Task: estimate the r2SCAN+rVV10 result for Fm3̄m Au(111) deposited on R3c LiNbO₃(112̄0).
Answer: smallest cross-interface atomic separation 2.40 angstrom and interface dipole Δ -0.0837 eV

Task: estimate the r2SCAN+rVV10 result for C2/c Cu6Sn5(110) on Fm-3m CaSe(100).
Answer: smallest cross-interface atomic separation 2.42 angstrom and interface dipole Δ 1.21 eV

Q: What does r2SCAN+rVV10 give for P6₃/mmc Dy(0001) deposited on P3̄m1 SrMg₂Sb₂(0001), lattice match 2?
A: The smallest cross-interface atomic separation is 3.02 angstrom and the interface dipole Δ is 0.601 eV.

Task: estimate the r2SCAN+rVV10 result for Fm3̄m Al(100) deposited on I4/mmm Rb₂HgO₂(110), lattice match 3.
Answer: smallest cross-interface atomic separation 1.69 angstrom and interface dipole Δ 2.01 eV

Q: What does r2SCAN+rVV10 give for Fm3̄m HoAs(100) deposited on P3₁21 Te(101̄0)?
A: The smallest cross-interface atomic separation is 2.67 angstrom and the interface dipole Δ is -0.837 eV.

Task: estimate the r2SCAN+rVV10 result for P2₁3 CoSi(100) deposited on Imma Zn₂SnO₄(001) [spinel (100)].
Answer: smallest cross-interface atomic separation 1.73 angstrom

Q: What does r2SCAN+rVV10 give for P6₃/mmc Tl(0001) deposited on P6₃/mmc WS₂(0001)?
A: The smallest cross-interface atomic separation is 3.20 angstrom and the interface dipole Δ is -0.742 eV.

Task: estimate the r2SCAN+rVV10 result for P2₁3 CoSi(100) deposited on P4₂/mnm TiO₂(100).
Answer: smallest cross-interface atomic separation 1.78 angstrom and interface dipole Δ -0.865 eV

Task: estimate the r2SCAN+rVV10 result for Fm-3m NdSe(100) on Pm-3m BaZrO3(100).
Answer: smallest cross-interface atomic separation 2.74 angstrom and interface dipole Δ 0.782 eV

Task: estimate the r2SCAN+rVV10 result for R3̄m PtCoO₂(011̄2) deposited on Amm2 BaTiO₃(010).
Answer: smallest cross-interface atomic separation 1.88 angstrom and interface dipole Δ 1.27 eV

Task: estimate the r2SCAN+rVV10 result for R3̄m PtCoO₂(112̄0) deposited on I4̄2m Zr₃GeO₈(101).
Answer: smallest cross-interface atomic separation 1.86 angstrom and interface dipole Δ 0.401 eV

Q: What does r2SCAN+rVV10 give for Fm-3m Pt(111) on Cmcm Ca3VN3(010)?
A: The smallest cross-interface atomic separation is 2.10 angstrom and the interface dipole Δ is 3.47 eV.